First-principles data

Formula	Symmetry	observed	Theory	Shear modulus G [GPa]	E-modulus [GPa]
Zr5C3N2	R-3m, no. 166	-	r²SCAN	181	435
ordered In0.75Ga0.25Sb	P-43m, no. 215	-	r²SCAN+rVV10	25	63
TaMo8	I4/mmm, no. 139	-	r²SCAN	124	322
Sr3Ga4O9	P-1, no. 2	-	r²SCAN	32	84
BiAlTeO6	P-31c	-	r²SCAN+rVV10	78	202
ZrNBr	R-3m	-	r²SCAN+D4	23	59
Ti3FeNi12	P-6m2, no. 187	-	r²SCAN	100	259
Ag3SbS4	I-42m	-	r²SCAN	12	33
BiAsTe3	Pnma, no. 62	-	r²SCAN+D4	10	27
La3Si6N11	P4bm	-	r²SCAN+rVV10	105	260
YAgTe2	P-421m	-	r²SCAN+rVV10	23	59
Y2Cu2Sn	P4/mbm	-	r²SCAN	37	96
BaLa4Ti4O15	P3c1	-	r²SCAN	75	193
NiMn2O4	Imma, no. 74	-	r²SCAN	57	154
Pt2HgPo3	P-3m1, no. 164	-	r²SCAN	16	44
Y2Ni3IrGe4	P4mm, no. 99	-	r²SCAN	46	125
Co23Rh24PdAs24	Pm	-	r²SCAN	60	165
TiO2	Fd-3m	TiO2 (phase not stated): shear modulus = 110 GPa (typical, dense ceramic), Young's modulus = 289.4 GPa (single crystal)	r²SCAN	18	52
KTiTaO5	Pnma, no. 62	-	PBEsol	38	97
Sc4TeS2	R-3m, no. 166	-	r²SCAN	46	115
TaFe7Co24	Pm-3m, no. 221	-	r²SCAN	70	187
BaSrZrSnO6	F-43m, no. 216	-	r²SCAN	99	247
Ca24Co5GaO36	P-3, no. 147	-	r²SCAN+U	66	169
SrBiO2(NO3)	Cm	-	r²SCAN	23	59